1. yuanjiangite (AuSn): DFT (PBEsol) (remark: without LO-TO splitting) ω_max(Γ) 162 cm⁻¹
2. VCrNi8 in No. 83, +2.4% (001) biaxial strain: DFT (PBEsol) mean density of states in a window of roughly ±0.2 eV centred on EF 1.306 states/eV per atom, elastic strain energy 9.573 meV atom⁻¹, ⟨σ∥⟩ (tension positive) 5.726 GPa
3. MgCd2S2Se in No. 119: r2SCAN meta-GGA elastic tensor component C33 67.11 GPa, elastic tensor component C44 25.20 GPa, Poisson's ratio from the Hill-averaged bulk and shear moduli 0.363, vL (polycrystal) 4.354 km s⁻¹, S-wave velocity of the polycrystalline material 2.017 km s⁻¹, Debye temperature derived from elastic moduli 229.8 K
4. ScPt2Ga4 in No. 166: HSE06 hybrid DFT volume per atom 16.6 A^3/atom
5. CdAs2 (cadmium diarsenide) in No. 98, -1.5% uniaxial strain parallel to [110]: DFT-LDA calculated minimum direct band gap 0.802 eV
6. V3MoSi2 in No. 42: DFT (PBEsol) lowest Γ-point phonon frequency excluding acoustic modes (imaginary reported as negative) 139.6 cm⁻¹, electron-phonon mass enhancement parameter λ 0.730, electronic mean free path at room temperature 1.980 nm
7. MoAl in No. 63: r2SCAN meta-GGA (remark: without LO-TO splitting) ω_max(Γ) 413 cm⁻¹
8. CuAlS2 (copper aluminum sulfide) in No. 194: HSE06 hybrid DFT calculated VBM–CBM gap 2.44 eV; vs experiment: CuAlS2 (chalcopyrite, I-42d): band gap 3.5 eV (direct)